Q: What does LAK ΔSCF on r²SCAN geometries give for a Ta atom (bonded to 5 N at 2.06 to 2.51 Å and 1 O at 2.13 Å; in the electrode's outer plane) in a stack of monoclinic HfO2(001) between TaN(001) electrodes (remark: atoms' shifts narrowly missed their lab check; one small model of the interface; the stack has a lower, rebuilt form)?
A: The offset of the solid's Fermi-referenced Ta 4f binding energy from the vacuum-referenced Ta 4f ionization energy of gaseous TaF5 is -11.24 eV and the Ta 4f binding energy shift relative to the average peak position in the electrode interior is 0.63 eV.